DFT results

According to r2SCAN+rVV10, Rb4Mg3Br10 (space group I4/mmm) has a nearest neighbours (Mg–Br) of 2.61 Å and a nearest neighbours (Rb–Br) of 3.38 Å.
According to r2SCAN+U, Na2CaUCl8 (space group P2/m) has a nearest neighbours (Ca–Cl) of 2.62 Å, a nearest neighbours (U–Cl) of 2.62 Å and a nearest neighbours (Na–Cl) of 2.68 Å.
According to r2SCAN+rVV10, Te2Se (space group P-3m1) has a nearest neighbours (Te–Te) of 3.05 Å and a nearest neighbours (Te–Se) of 3.06 Å.
According to r2SCAN+rVV10, CuSI (space group C2/m) has a nearest neighbours (S–S) of 2.02 Å, a nearest neighbours (Cu–S) of 2.34 Å and a nearest neighbours (Cu–I) of 2.62 Å.
According to r2SCAN+rVV10, CsNpGeI6 (space group C2) has a nearest neighbours (Ge–I) of 3.00 Å, a nearest neighbours (Np–I) of 3.11 Å and a nearest neighbours (Cs–I) of 3.74 Å.
At the r²SCAN level, Eu3MoO6 (space group R-3) shows a nearest neighbours (Mo–O) of 2.00 Å and a nearest neighbours (Eu–O) of 2.35 Å.
At the r²SCAN level, MnPd4Te (space group C2/m) shows a nearest neighbours (Pd–Te) of 2.76 Å and a nearest neighbours (Mn–Pd) of 2.77 Å.
According to r²SCAN, Sr3Al2Ge2 (space group C2/m) has a nearest neighbours (Al–Ge) of 2.53 Å, a nearest neighbours (Sr–Ge) of 3.21 Å and a nearest neighbours (Sr–Al) of 3.31 Å.
At the r2SCAN+U level, CsMnTiOF5 (space group Imma) shows a nearest neighbours (Ti–O) of 1.85 Å, a nearest neighbours (Ti–F) of 1.94 Å, a nearest neighbours (Mn–F) of 2.07 Å and a nearest neighbours (Cs–F) of 3.14 Å.
At the r²SCAN level, Sc4PtZn2Ga (space group R-3m) shows a nearest neighbours (Sc–Pt) of 2.82 Å, a nearest neighbours (Sc–Zn) of 2.84 Å and a nearest neighbours (Sc–Ga) of 2.89 Å.
At the r²SCAN level, CuAu5 (space group P4/mmm) shows a nearest neighbours (Cu–Au) of 2.67 Å and a nearest neighbours (Au–Au) of 2.91 Å.
At the r2SCAN+rVV10 level, Ba2CuO2I2 (space group I4/mmm) shows a nearest neighbours (Cu–O) of 2.07 Å, a nearest neighbours (Ba–O) of 2.74 Å and a nearest neighbours (Ba–I) of 3.45 Å.
According to r2SCAN+rVV10, FrSeO2Cl (space group P2_1/m) has a nearest neighbours (Se–O) of 1.64 Å, a nearest neighbours (Se–Cl) of 2.56 Å and a nearest neighbours (Fr–O) of 3.21 Å.
According to r²SCAN, NaBaVO4 (space group Cmcm) has a nearest neighbours (V–O) of 1.70 Å, a nearest neighbours (Na–O) of 2.40 Å and a nearest neighbours (Ba–O) of 2.64 Å.
According to r²SCAN, Ta2Cr3Ge (space group P6_3/mmc) has a nearest neighbours (Cr–Cr) of 2.31 Å, a nearest neighbours (Cr–Ge) of 2.51 Å and a nearest neighbours (Ta–Cr) of 2.85 Å.
According to r²SCAN, Rb2Ni3S4 (space group P6_3/mmc) has a nearest neighbours (Ni–S) of 2.20 Å and a nearest neighbours (Rb–S) of 3.44 Å.
According to r2SCAN+rVV10, NpSeBr9 (space group P2_1/m) has a nearest neighbours (Se–Br) of 2.35 Å and a nearest neighbours (Np–Br) of 2.63 Å.
At the r²SCAN level, Na2Al(CO3)(PO4) (space group P21/m) shows a nearest neighbours (C–O) of 1.24 Å, a nearest neighbours (P–O) of 1.53 Å, a nearest neighbours (Al–O) of 1.85 Å and a nearest neighbours (Na–O) of 2.23 Å.
At the r²SCAN level, Zr3Co2Ge4 (space group C2/m) shows a nearest neighbours (Co–Ge) of 2.31 Å, a nearest neighbours (Zr–Co) of 2.75 Å and a nearest neighbours (Zr–Ge) of 2.80 Å.
At the r²SCAN level, Ti2NbMo3 (space group Cmmm) shows a nearest neighbours (Nb–Mo) of 2.72 Å and a nearest neighbours (Ti–Mo) of 2.75 Å.
At the r²SCAN level, KGd(SO4)2·H2O (space group P21/c) shows a nearest neighbours (H–O) of 0.97 Å, a nearest neighbours (S–O) of 1.46 Å, a nearest neighbours (Gd–O) of 2.33 Å and a nearest neighbours (K–O) of 2.70 Å.
According to r2SCAN+rVV10, FrFe2S3 (space group Cmcm) has a nearest neighbours (Fe–S) of 2.21 Å and a nearest neighbours (Fr–S) of 3.64 Å.
According to r²SCAN, Y2Pd4InSi3 (space group P-4m2) has a nearest neighbours (Pd–Si) of 2.34 Å, a nearest neighbours (Pd–In) of 2.62 Å and a nearest neighbours (Y–Pd) of 3.15 Å.
At the r2SCAN+rVV10 level, Ca4PBr5 (space group C2/m) shows a nearest neighbours (Ca–P) of 2.81 Å and a nearest neighbours (Ca–Br) of 2.87 Å.